compound  space group  functional  result
BaMg₂Ga  P4/nmm, #129  r2SCAN meta-GGA  zz component of the Ba electric-field-gradient tensor in its principal axis system 7.69 ×10²¹ V/m²; (V_xx − V_yy)/V_zz at the Ba site 0.00; modulus of the barium nuclear quadrupole coupling e²Qq/h 43.9 MHz; highest-frequency Ba NQR line 21.9 MHz; zz component of the Ga electric-field-gradient tensor in its principal axis system 2.03 ×10²¹ V/m²; (V_xx − V_yy)/V_zz at the Ga site 0.00
Mg₂Ag₂Ga₃  C2/m, #12  r2SCAN meta-GGA  zz component of the Mg electric-field-gradient tensor in its principal axis system -0.41 ×10²¹ V/m²; (V_xx − V_yy)/V_zz at the Mg site 0.24; modulus of the magnesium nuclear quadrupole coupling e²Qq/h 1.99 MHz; highest-frequency Mg NQR line 0.590 MHz; zz component of the Ag electric-field-gradient tensor in its principal axis system 4.53 ×10²¹ V/m²; (V_xx − V_yy)/V_zz at the Ag site 0.16
Gd5As2O10Br  C2/m  r2SCAN meta-GGA  zz component of the As electric-field-gradient tensor in its principal axis system -25.2 ×10²¹ V/m²; (V_xx − V_yy)/V_zz at the As site 0.20; modulus of the arsenic nuclear quadrupole coupling e²Qq/h 189 MHz; highest-frequency As NQR line 95.3 MHz; zz component of the Br electric-field-gradient tensor in its principal axis system 9.55 ×10²¹ V/m²; (V_xx − V_yy)/V_zz at the Br site 0.41
Ba₄Cu₂O₇  P2₁/c, #14  r2SCAN meta-GGA  zz component of the Cu electric-field-gradient tensor in its principal axis system -10.9 ×10²¹ V/m²; (V_xx − V_yy)/V_zz at the Cu site 0.28; modulus of the copper nuclear quadrupole coupling e²Qq/h 57.9 MHz; highest-frequency Cu NQR line 29.3 MHz
Ba₃WN₃  P6₃/m, #176  r2SCAN+rVV10  zz component of the Ba electric-field-gradient tensor in its principal axis system 7.41 ×10²¹ V/m²; (V_xx − V_yy)/V_zz at the Ba site 0.26; modulus of the barium nuclear quadrupole coupling e²Qq/h 42.3 MHz; highest-frequency Ba NQR line 21.4 MHz; zz component of the W electric-field-gradient tensor in its principal axis system 77.7 ×10²¹ V/m²; (V_xx − V_yy)/V_zz at the W site 0.00
Ba₃S₄Br₂  C2/c, #15  r2SCAN+rVV10  zz component of the Br electric-field-gradient tensor in its principal axis system -4.21 ×10²¹ V/m²; (V_xx − V_yy)/V_zz at the Br site 0.67; modulus of the bromine nuclear quadrupole coupling e²Qq/h 31.4 MHz; highest-frequency Br NQR line 16.8 MHz
ScFeC₂  P4/nmm, #129  r2SCAN meta-GGA  zz component of the Sc electric-field-gradient tensor in its principal axis system -0.59 ×10²¹ V/m²; (V_xx − V_yy)/V_zz at the Sc site 0.00; modulus of the scandium nuclear quadrupole coupling e²Qq/h 3.13 MHz; highest-frequency Sc NQR line 0.671 MHz; zz component of the Fe electric-field-gradient tensor in its principal axis system 0.87 ×10²¹ V/m²; (V_xx − V_yy)/V_zz at the Fe site 0.00
MgPd₄Zn₂Ge  P4/mmm, #123  r2SCAN meta-GGA  zz component of the Mg electric-field-gradient tensor in its principal axis system -0.12 ×10²¹ V/m²; (V_xx − V_yy)/V_zz at the Mg site 0.00; modulus of the magnesium nuclear quadrupole coupling e²Qq/h 0.578 MHz; highest-frequency Mg NQR line 0.173 MHz; zz component of the Pd electric-field-gradient tensor in its principal axis system 0.65 ×10²¹ V/m²; (V_xx − V_yy)/V_zz at the Pd site 0.38
BaHfTe₃  Pnma, #62  r2SCAN+rVV10  zz component of the Ba electric-field-gradient tensor in its principal axis system -2.54 ×10²¹ V/m²; (V_xx − V_yy)/V_zz at the Ba site 0.62; modulus of the barium nuclear quadrupole coupling e²Qq/h 14.5 MHz; highest-frequency Ba NQR line 7.69 MHz; zz component of the Hf electric-field-gradient tensor in its principal axis system -8.21 ×10²¹ V/m²; (V_xx − V_yy)/V_zz at the Hf site 0.06
Rb₂AgTaSe₄  Fddd, #70  r2SCAN+rVV10  zz component of the Rb electric-field-gradient tensor in its principal axis system 1.41 ×10²¹ V/m²; (V_xx − V_yy)/V_zz at the Rb site 0.10; modulus of the rubidium nuclear quadrupole coupling e²Qq/h 4.55 MHz; highest-frequency Rb NQR line 2.28 MHz; zz component of the Ag electric-field-gradient tensor in its principal axis system -4.61 ×10²¹ V/m²; (V_xx − V_yy)/V_zz at the Ag site 0.21
Sr₂Zn₇F₁₈  P1̄, #2  r2SCAN meta-GGA  zz component of the Sr electric-field-gradient tensor in its principal axis system 2.58 ×10²¹ V/m²; (V_xx − V_yy)/V_zz at the Sr site 0.48; modulus of the strontium nuclear quadrupole coupling e²Qq/h 19.0 MHz; highest-frequency Sr NQR line 3.11 MHz
CoMnN₂  I4̄2d, #122  r2SCAN meta-GGA  zz component of the Co electric-field-gradient tensor in its principal axis system 0.96 ×10²¹ V/m²; (V_xx − V_yy)/V_zz at the Co site 0.00; modulus of the cobalt nuclear quadrupole coupling e²Qq/h 9.76 MHz; highest-frequency Co NQR line 2.09 MHz; zz component of the Mn electric-field-gradient tensor in its principal axis system -1.39 ×10²¹ V/m²; (V_xx − V_yy)/V_zz at the Mn site 0.00
CuHg₃S₄  Pmn2₁, #31  r2SCAN meta-GGA  zz component of the Cu electric-field-gradient tensor in its principal axis system -1.11 ×10²¹ V/m²; (V_xx − V_yy)/V_zz at the Cu site 0.35; modulus of the copper nuclear quadrupole coupling e²Qq/h 5.89 MHz; highest-frequency Cu NQR line 3.00 MHz
Ba4PuNb3O12  Im-3m  r2SCAN+U  zz component of the Ba electric-field-gradient tensor in its principal axis system 4.50 ×10²¹ V/m²; (V_xx − V_yy)/V_zz at the Ba site 0.07; modulus of the barium nuclear quadrupole coupling e²Qq/h 25.7 MHz; highest-frequency Ba NQR line 12.9 MHz; zz component of the Nb electric-field-gradient tensor in its principal axis system -14.8 ×10²¹ V/m²; (V_xx − V_yy)/V_zz at the Nb site 0.01
NdCu₄Al₈  I4/mmm, #139  r2SCAN meta-GGA  zz component of the Cu electric-field-gradient tensor in its principal axis system -2.18 ×10²¹ V/m²; (V_xx − V_yy)/V_zz at the Cu site 0.66; modulus of the copper nuclear quadrupole coupling e²Qq/h 11.6 MHz; highest-frequency Cu NQR line 6.20 MHz
SrCaZnSbP  Cmc2₁, #36  r2SCAN+rVV10  zz component of the Sr electric-field-gradient tensor in its principal axis system 5.91 ×10²¹ V/m²; (V_xx − V_yy)/V_zz at the Sr site 0.14; modulus of the strontium nuclear quadrupole coupling e²Qq/h 43.6 MHz; highest-frequency Sr NQR line 7.25 MHz; zz component of the Ca electric-field-gradient tensor in its principal axis system 3.12 ×10²¹ V/m²; (V_xx − V_yy)/V_zz at the Ca site 0.02